Calculated properties

| Compound | System | Method | Remark | Zero-point correction to the barrier height measured from the adsorbed reactants [eV] | ΔZPE (separated reactants → transition state) [eV] | ΔE_ZPE for reactant adsorption before reaction [eV] | ZPE correction to the reaction energy from separated reactants to separated products [eV] |
|---|---|---|---|---|---|---|---|
| α-cristobalite SiO2(101) with 4.9 single silanols per nm² | reaction Sn-O-H* + GaMe3 → Sn-O-GaMe2* + CH4 (next cycle's ligand exchange; following O-H* + SnCl4 → O-SnCl3* + HCl and then O-SnCl3* + H2O → O-SnCl2(OH)* + HCl and then O-SnCl2(OH)* + H2O → O-SnCl(OH)2* + HCl and then O-SnCl(OH)2* + H2O → O-Sn(OH)3* + HCl; the grafted Sn is bonded to one O and one OH of the surface), 1.63 nm² cell | r²SCAN+rVV10 | the starting surface has a lower form | -0.09 | -0.06 | 0.04 | 0.02 |